Simulation summary

amorphous InGaZnO4, O atom (bonded to 1 In, 1 Ga and 2 Zn at 1.90 to 2.17 Å) (the lower in coupling of 2 such), defect-free, quenched sample 5 / r2SCAN with semicore states (remark: such values missed their lab check; a learned potential made the glass) / ¹⁷O quadrupolar coupling constant C_Q -2.92 MHz